[HSE06] Co5Ni2Al7 in P-1, Al_Co^{0} defect (site 1 of 3), cell size N_atoms = 28: near-Fermi-level density of states (DOS, window half-width ≈ 0.4 eV) = 0.209 states/eV per atom, spin polarisation of the electronic states near the Fermi level = 8.33 %, net magnetic moment of the simulation cell (spin only) = 8.974 μB, largest on-site spin moment = 1.285 μB